DFT results

[LDA] hexagonal zinc selenide in P6_3mc, hexagonal, on the lattice of ZnS: calculated band gap = 1.6 eV; vs expt.: unstrained ZnSe (wurtzite, P63mc): band gap 2.8 eV (300 K, direct)
[LDA] tetragonal thallium gallium disulfide in I4/mcm, tetragonal: bulk modulus = 43 GPa
[SCAN] orthorhombic ordered Sn0.375Si0.625 in Cmm2, orthorhombic, +2% uniaxial strain along [100]: volume = 25 Å³ per atom
[HSE06@PBE] rhombohedral ordered LiTa0.5Nb0.5O3 in R-3, rhombohedral: calculated band gap = 4.8 eV
[optB88-vdW] Pd2CuSn in P-6m2: calculated band gap = 0.0 eV
[PBE+D3] wurtzite gallium antimonide in P6_3mc, hexagonal: shear modulus (Hill average) = 29.26 GPa, Young's modulus (Hill average) = 73.26 GPa, elastic constant C11 = 92.10 GPa, elastic constant C12 = 32.34 GPa, elastic constant C13 = 21.28 GPa, elastic constant C33 = 109.0 GPa; vs expt.: GaSb (F-43m): Young's modulus 85 GPa (polycrystal, 298 K); GaSb (phase not stated): shear modulus 34.2 GPa (isotropic average)
[r2SCAN] WMoO6 in P4mm: lattice constant a = 5.296 Å, lattice constant c = 4.013 Å, density = 5.545 g/cm³, mean distance to the nearest neighbour = 1.811 Å
[LDA] trigonal CoAuIn3 in P3m1, trigonal: volume = 19 Å³ per atom
[r2SCAN] tetragonal AuBi3 in P4/mmm, tetragonal: volume = 31 Å³ per atom
[PBEsol0] trigonal YScGaN3 in P3m1, trigonal: calculated smallest direct gap = 3.646 eV
[SevenNet-0 (machine-learned potential)] CsCl-type CoGa (remark: without LO-TO splitting): highest zone-center phonon = 193 cm⁻¹
[GW (G₀W₀@PBE)] hexagonal MoSeTe in P-6m2, hexagonal (remark: doubtful): calculated band gap = 0.8 eV